Calculated properties

r2SCAN meta-GGA gives TmNiGe3 (space group Cmmm) a volume of 17.4 Å³ per atom. r2SCAN+rVV10 predicts that NaTlBi4 (space group Cmcm) has a bulk modulus of 35 GPa. r2SCAN, from the Fermi surface gives MnCo7 (space group Fm-3m) a mean plasma frequency of 5.98 eV. r2SCAN meta-GGA predicts that Li2ZnGeTe4 (space group I-4) has a shear modulus of 13 GPa and a Young's modulus of 35 GPa. r2SCAN meta-GGA gives Sc4Ni3Ru (space group Im-3m) a shear modulus of 53 GPa and a Young's modulus of 139 GPa. r2SCAN meta-GGA predicts that BaZnIn (space group C2/m) has a magnetic moment of 0.00 μB per atom. optB86b-vdW predicts that La4As2Br3 (space group P-3m1) has a formation energy of -1.72 eV per atom. r2SCAN meta-GGA predicts that the NiRhSn4 (101) surface (space group P4/mmm) (spin-paired calculation) has a surface energy of 0.70 J/m².